Simulation summary

RPBE//r2SCAN+rVV10 predicts that the reaction O-H* + (O)2Zr(NEtMe)2* → (O)3Zr(NEtMe)* + HNEtMe (later ligand exchange; following O-H* + Zr(NEtMe)4 → O-Zr(NEtMe)3* + HNEtMe and then O-H* + O-Zr(NEtMe)3* → (O)2Zr(NEtMe)2* + HNEtMe; the grafted Zr is bonded to four O of the surface) on hydroxylated monoclinic ZrO2(-111), with 4.5 bridging OH per nm² (1.33 nm² cell) (remark: r2SCAN+rVV10 missed its lab check on barriers; may be largely strain; the path ends above the lowest product, and the step's own rise may be far lower) has an overall barrier for reaction and desorption, taken as the largest uphill energy difference from any earlier to any later state of 0.88 eV.